Simulation summary

## vanadium on S's site in free-standing monolayer 2H-MoS2
r2SCAN+rVV10 results
remark: not checked against measurements
formation energy in the neutral charge state (chemical potentials from bcc V and α-S): 3.72 eV

## W-substitutional Cu in freestanding ML 2H-WSe₂
DFT-HSE06 results
remark: not checked against measurements
formation energy of the neutral defect referenced to fcc Cu and bcc W: 4.93 eV

## Zn on W's site in free-standing monolayer 2H-WS2
rev-vdW-DF2 results
remark: a lower bound, as the guest's own compounds aren't counted; not checked against measurements
W-rich formation energy for charge state q = 0, with zinc supplied from its hcp metal: 5.09 eV
S-rich formation energy for charge state q = 0, with zinc supplied from its hcp metal: 2.60 eV